crystal; symmetry; case; functional; result
NiPt₂PdSi₄; #6; -; SevenNet-l3i5 (machine-learned potential); bulk modulus 159 GPa
InGa₆N₄As₃; #160; -1% (0001) biaxial strain; DFT-r2SCAN; "density of states within about 0.4 eV of the Fermi level 0.095 states/eV per atom; energy relative to the unstrained cell 2.318 meV/atom; mean in-plane stress, positive in tension -2.200 GPa"
Cd₄Zn₃S₆Se; #160; -; PET-OMat-S+D3(BJ) (machine-learned potential); "shear modulus (Hill average) 20.64 GPa; Young's modulus (Hill average) 55.71 GPa; elastic constant C11 91.22 GPa; elastic constant C12 44.16 GPa; elastic constant C13 43.38 GPa; elastic constant C33 114.2 GPa"
Sc₂CuGaO₅; #156; -; DFT-HSE06; computed band gap 0.36 eV